DFT results

Formula; Symmetry; Case; Method; Remark; Result
Ce2GeCl2; P-3m1; at 2 GPa; rev-vdW-DF2; -; net magnetic moment 0.36 μB per atom
As4 Co1 Ni1 V2; P-3m1; -; vdW-DF3-opt2; -; density of states within about 0.2 eV of the Fermi level 0.621 states/eV per atom
ordered PtSi0.25Ge0.75; Pm; (100)-plane biaxial strain: -2%; r²SCAN; -; "density of states within about 0.2 eV of the Fermi level 0.234 states/eV per atom; energy relative to the unstrained cell 9.602 meV/atom; mean in-plane stress, positive in tension -4.682 GPa"
Pb3S2Te; P-3m1; P3m1 order with 33% unlike pairs; PBEsol; -; energy relative to the P-3m1 order with 33% unlike pairs -0.008 meV/atom
C14H8S6; P21/c; pressure: 1 GPa; rVV10; without LO-TO splitting; highest zone-center phonon frequency 3198 cm⁻¹
Ba3 Ni1 O4; R-3c; (0001)-plane biaxial strain: +1%; PBEsol; -; volume 18.0 Å³ per atom
Au1 In1 Se1 Te1; P4mm; -; PBEsol; -; volume 23.8 Å³ per atom
ordered Cd0.4Zn0.6Se; I-4m2; (001)-plane biaxial strain: +1.2%; SevenNet-0 (machine-learned potential); -; volume 26.2 Å³ per atom